Computed values

compound & space group & method & remark & electronic density of states near the Fermi level (within about 0.2 eV) [states/eV per atom] & spin polarization near the Fermi level [%] \\
\hline
Co1 S6 Sr2 W1 & Fm-3m & vdW-DF2 & doubtful & 0.478 & -9.98 \\